When Ba2PtAuN in P4/mmm, tetragonal is calculated with r2SCAN+rVV10, the minimum platinum–nitrogen bond distance d_min is 1.91 angstrom, the minimum barium–nitrogen bond distance d_min is 2.85 angstrom and the minimum barium–gold bond distance d_min is 3.44 angstrom. When Cs3PbBi2 in Ibam, orthorhombic is calculated with r2SCAN+rVV10, the minimum lead–bismuth bond distance d_min is 3.17 angstrom and the minimum cesium–bismuth bond distance d_min is 3.85 angstrom. We ran r2SCAN meta-GGA on SbB2O4F in P32 and found that its minimum boron–fluorine bond distance d_min is 1.40 angstrom, its minimum boron–oxygen bond distance d_min is 1.45 angstrom and its minimum antimony–oxygen bond distance d_min is 2.05 angstrom. When NaCo2(SO3)2(OH)·H2O in P-1, triclinic is calculated with r2SCAN+U+rVV10, the minimum hydrogen–oxygen bond distance d_min is 0.97 angstrom, the minimum sulfur–oxygen bond distance d_min is 1.51 angstrom, the minimum cobalt–oxygen bond distance d_min is 2.04 angstrom and the minimum sodium–oxygen bond distance d_min is 2.34 angstrom. When Sr2Pd5Zn4 in Fmmm, orthorhombic is calculated with r2SCAN meta-GGA, the minimum palladium–zinc bond distance d_min is 2.50 angstrom and the minimum strontium–zinc bond distance d_min is 3.28 angstrom. We ran r2SCAN meta-GGA on Ba2Cu3RhF12 in R-3m, rhombohedral and found that its minimum copper–fluorine bond distance d_min is 1.92 angstrom, its minimum rhodium–fluorine bond distance d_min is 1.97 angstrom and its minimum barium–fluorine bond distance d_min is 2.74 angstrom. We ran r2SCAN meta-GGA on GdErO2Se in P3m1 and found that its minimum erbium–oxygen bond distance d_min is 2.23 angstrom, its minimum gadolinium–oxygen bond distance d_min is 2.30 angstrom and its minimum erbium–selenium bond distance d_min is 2.95 angstrom. We ran r2SCAN+U+rVV10 on Li3Tl3MnCl8 in R-3m, rhombohedral and found that its minimum manganese–chlorine bond distance d_min is 2.56 angstrom, its minimum lithium–chlorine bond distance d_min is 2.57 angstrom and its minimum thallium–chlorine bond distance d_min is 3.14 angstrom.